Computed values

[HSE06] interstitial O in amorphous In-Ga-Zn-O with an In:Ga:Zn atomic ratio of 4:2:3, averaged over sites (remark: a learned potential made the glass; not checked against measurements, and a related check on crystals missed): transition level above valence band (0/-2) = 1.47 eV
[DD-r2SCAN] β-N4Si3 in P63/m, hexagonal, Ti replacing Si, spin magnetic moments of 1 and 2 μB in charge states -1 and -2, respectively: transition level above valence band (-1/-2) = 5.90 eV, transition level below conduction band (-1/-2) = 1.05 eV
[HSE06] N on Se's site in free-standing monolayer GaSe (remark: the defect holds the carrier little better than the perfect sheet does; such values missed their lab check): transition level above valence band (+1/0) = -0.14 eV, transition level below conduction band (+1/0) = 2.99 eV, transition level relative to the vacuum level (+1/0) = -6.45 eV
[r2SCAN] an extra Ru atom in amorphous MgSiO3, mean over cells' lowest sites (remark: not checked against measurements; a learned potential made the glass): transition level above valence band (+3/+2) = 1.25 eV, transition level above valence band (+2/+1) = 1.66 eV, transition level above valence band (+1/-1) = 2.79 eV
[DD-r2SCAN] C in Fd-3m, cubic, H in an interstitial position, minimum-energy configuration at every charge state: transition level above valence band (0/-1) = 4.14 eV, pressure coefficient of the transition level's height above the valence band (0/-1) = 3 meV/GPa, pressure coefficient of the transition level's depth below the conduction band (0/-1) = 2 meV/GPa
[r2SCAN+rVV10 with HSE06 band edges] 3R-MoS2, Ge replacing S, lattice site of multiplicity 3 and Wyckoff letter a, bonded to 3 Mo, bond lengths averaging 2.40 Å (remark: not converged with the cell's size): transition level above valence band (0/-1) = 0.24 eV, transition level below conduction band (0/-1) = 1.19 eV
[r2SCAN+rVV10] carbon atom replacing sulfur in a free-standing 1T-ZrS2 monolayer (remark: the same atoms are lower as another defect; such values missed their lab check): transition level above valence band (+2/0) = 0.55 eV, transition level below conduction band (+2/0) = 0.98 eV, transition level relative to the vacuum level (+2/0) = -6.25 eV, transition level above valence band (0/-2) = 0.95 eV, transition level below conduction band (0/-2) = 0.59 eV, transition level relative to the vacuum level (0/-2) = -5.85 eV
[G₀W₀@r2SCAN + r2SCAN+rVV10 relaxation energies] zinc blende InP, Ru replacing In (remark: less sure for a partly filled d or f shell; a charge may not be stable; not converged with the cell's size; not checked against measurements): transition level above valence band (0/-1) = 1.57 eV
[HISS] indium gallium zinc oxide (InGaZnO4) in P2/m, monoclinic, S replacing O, cations ordered, O site, first shell of 2 Ga + 2 Zn with mean distance 2.03 Å, m_tot = 1 μB at q = +1 and 0 μB at q = 0, metastable (not lowest-energy) state at q = 0 (remark: one charge is never the lowest (negative U); this method missed its lab check): transition level above valence band (+1/0) = 1.24 eV, transition level below conduction band (+1/0) = 2.80 eV
[HSE06] As2Se3 in C2/m, Mg on As's site, on the 4i site with 6 Se neighbours at a mean 2.68 Å (remark: a charge may not be stable; this method missed its lab check): transition level above valence band (+1/-1) = 0.01 eV, transition level below conduction band (+1/-1) = 1.01 eV
[HISS] baddeleyite-type HfO2, Li in an interstitial position, spin magnetic moments of 1 and 0 μB in charge states 0 and -1, respectively (remark: one charge is never the lowest (negative U); this method missed its lab check): transition level above valence band (0/-1) = 6.19 eV, transition level below conduction band (0/-1) = 0.38 eV
[HISS] diamond cubic Si, substitutional W impurity, spin magnetic moments of 2 and 1 μB in charge states 0 and -1, respectively (remark: this method missed its lab check): transition level above valence band (0/-1) = 1.42 eV, transition level below conduction band (0/-1) = 0.00 eV
[HSE06] lead zirconium titanium oxide (Pb2ZrTiO6) in R3m, rhombohedral, As replacing O, Wyckoff site 9b, coordinated by 1 Zr, 1 Ti and 1 Pb at an average distance of 2.19 Å (remark: an unsure finite-size correction; the host's gap is unsure; not checked against measurements): transition level above valence band (+5/+3) = 2.13 eV, transition level below conduction band (+5/+3) = 1.80 eV
[HSEsol] rutile O2Sn in P42/mnm, tetragonal, In replacing Sn, minimum-energy configuration at every charge state (remark: not checked against measurements): transition level above valence band (0/-1) = 0.45 eV, pressure coefficient of the transition level's height above the valence band (0/-1) = -4 meV/GPa, pressure coefficient of the transition level's depth below the conduction band (0/-1) = 57 meV/GPa
[r2SCAN] additional La atom in organosilicate glass (SiCOH) containing one CH3 group for every three Si, average of the lowest-energy sites of the cells (remark: not checked against measurements; the glass is a bond-switching model): transition level above valence band (+2/+1) = 1.87 eV, transition level above valence band (+1/0) = 4.98 eV
[rev-vdW-DF2] in-plane Te divacancy in free-standing monolayer 2H-MoTe2 (remark: such values missed their lab check): transition level above valence band (+1/0) = -0.19 eV, transition level below conduction band (+1/0) = 1.30 eV, transition level relative to the vacuum level (+1/0) = -5.27 eV
[r2SCAN] zinc blende GeSi in F-43m, cubic, Zn in an interstitial position, chemically ordered alloy, most stable configuration at every charge state (remark: one charge would lose its carrier to a band; not checked against measurements): transition level above valence band (+2/+1) = -0.13 eV, pressure coefficient of the transition level's height above the valence band (+2/+1) = -2 meV/GPa, pressure coefficient of the transition level's depth below the conduction band (+2/+1) = -16 meV/GPa
[r2SCAN+rVV10 with HSE06 band edges + a polaron self-interaction correction] cristobalite-like GeSe2 in I-42d, Gd on Ge's site (remark: not converged with the cell's size; a charge may not be stable; this method missed its lab check; 4f levels left out): transition level above valence band (+1/0) = 0.57 eV, transition level below conduction band (+1/0) = 1.81 eV, transition level above valence band (0/-1) = 0.59 eV, transition level below conduction band (0/-1) = 1.78 eV
[HSE06] yttrium aluminum nitride (YAl3N4) in Cm, monoclinic, Co in an interstitial position, ordered alloy (remark: a lower state may be missing; less sure for a partly filled d or f shell; a charge may not be stable; the host's gap may be too narrow; this method missed its lab check): transition level above valence band (0/-1) = 3.65 eV, transition level below conduction band (0/-1) = 0.09 eV
[HSE06] α-quartz SiO2 in P3221, Se on O's site (remark: a charge may not be stable; the carriers may be the host's own; the host's gap may be too narrow): transition level above valence band (+2/+1) = 0.15 eV, transition level below conduction band (+2/+1) = 7.67 eV, transition level above valence band (0/-2) = 7.66 eV, transition level below conduction band (0/-2) = 0.17 eV
[HSE06] α-O2Te in P41212, tetragonal, F in an interstitial position (remark: a lower state may be missing; the host's gap may be too narrow; this method missed its lab check): transition level above valence band (+1/-1) = 1.40 eV, transition level below conduction band (+1/-1) = 2.81 eV
[DD-r2SCAN] wurtzite GaN, Mo replacing Ga, minimum-energy configuration at every charge state (remark: not checked against measurements): transition level above valence band (+3/+2) = 0.96 eV, pressure coefficient of the transition level's height above the valence band (+3/+2) = -14 meV/GPa, pressure coefficient of the transition level's depth below the conduction band (+3/+2) = 52 meV/GPa
[dielectric-dependent range-separated hybrid r2SCAN] N-for-O substitution in a freestanding monolayer of SnO (remark: such values missed their lab check): transition level above valence band (+1/0) = 1.11 eV, transition level below conduction band (+1/0) = 4.51 eV, transition level relative to the vacuum level (+1/0) = -5.95 eV, transition level above valence band (0/-1) = 2.19 eV, transition level below conduction band (0/-1) = 3.43 eV, transition level relative to the vacuum level (0/-1) = -4.86 eV
[r2SCAN+rVV10 with HSE06 band edges] 2H-S2W in P63/mmc, hexagonal, Au in an interstitial position (remark: a lower state may be missing; spin-orbit coupling matters here, and is left out; less sure for a partly filled d or f shell; a charge may not be stable): transition level above valence band (+1/0) = 1.23 eV, transition level below conduction band (+1/0) = 0.35 eV, transition level above valence band (0/-1) = 1.26 eV, transition level below conduction band (0/-1) = 0.32 eV